Task: estimate the MACE-MPA-0 (machine-learned potential) result for Pb2GeSiO8 (Cmm2).
Answer: E_form -1.53 eV/atom

Q: What does GGA-PBE give for ZB InAs (-2% biaxial strain in the (001) plane)?
A: The density is 5.463 g/cc, the mean nearest-neighbour (NN) spacing is 2.657 Å, the shortest bond length from In to its first coordination sphere is 2.657 Å, the largest In–ligand distance in the first coordination shell is 2.657 Å and the lattice strain Δd/d0 of the (001) planes is 2.101 %.
Measurements on unstrained InAs (cubic, F-43m) find a density of 5.667 g/cm³ (300 K).

Q: What does RPBE give for PbSi3C2Ge2 (Cm) (+1% biaxial strain in the (001) plane, other dimensions held)?
A: The D(E) averaged from about 0.2 eV below to about 0.2 eV above EF is 0.255 states/eV per atom.

Q: What does GGA-PBEsol give for TiMoAl4 (Amm2) (+2% biaxial strain in the (010) plane)?
A: The largest Al–ligand distance in the first coordination shell is 2.934 Å and the lattice strain Δd/d0 of the (010) planes is -2.101 %.

Task: estimate the SevenNet-0 (machine-learned potential) result for an atomically thin sheet of HfW2S3Se3 (+1.5% biaxial strain in its plane) (remark: without LO-TO splitting).
Answer: top zone-centre optical mode 358 cm^-1

Task: estimate the r²SCAN result for FeCo2Pd (P4/mmm).
Answer: magnetic moment 1.75 μ_B/atom

Q: What does PBE0 give for zinc blende GaAs (+0.75% biaxial strain in the (110) plane)?
A: The calculated E_gap is 1.32 eV.
Experiment gives unstrained GaAs (zincblende, F-43m) a band gap of 1.43 eV.

Task: estimate the GGA-PBEsol result for Mg6S3SeTe2 (P3m1).
Answer: volume 26.4 Å³/atom